Computed values

Within DFT-HSE06, substitutional P on the N site next to substitutional P on the N site in wurtzite GaN (charge +1, spin 1/2, about Cs symmetry, nucleus: Ga with 2 N at 1.87 Å and 2 P at 2.23 Å, 2.23 Å from the atom with the most spin) (remark: this charge is never the stable one; the isotropic part lacks core polarization) is found to have a ⁶⁹Ga isotropic hyperfine coupling of -72.8 MHz and a ⁶⁹Ga anisotropic hyperfine parameter b (A∥ = a + 2b) of 27.2 MHz.